{"formula": "ordered Sn0.5Ge0.25Si0.25", "sg": "Pmm2", "case": "uniaxial strain ∥ [100]: -2.25%, transverse dimensions constant", "xc": "GFN1-xTB (tight binding)", "energy relative to the unstrained cell [meV/atom]": 4.532, "uniaxial stress, positive in tension [GPa]": -2.200}
{"formula": "NaLiTiCoO4", "sg": "Cm", "case": "+1.5% shear strain between [001] and [010]", "xc": "SevenNet-l3i5 (machine-learned potential)", "energy relative to the unstrained cell [meV/atom]": 0.215, "shear stress [GPa]": 0.645}
{"formula": "α-LiAlO2", "sg": "R-3m", "case": "+2.4% biaxial strain in the (0001) plane", "xc": "SevenNet-l3i5 (machine-learned potential)", "energy relative to the unstrained cell [meV/atom]": 12.82, "mean in-plane stress, positive in tension [GPa]": 9.868}
{"formula": "ordered Cd0.5Zn0.5O", "sg": "Cm", "case": "(001) biaxial strain, ε = -1%", "xc": "PET-OMat-S+D3(BJ) (machine-learned potential)", "energy relative to the unstrained cell [meV/atom]": 1.006, "mean in-plane stress, positive in tension [GPa]": -1.152}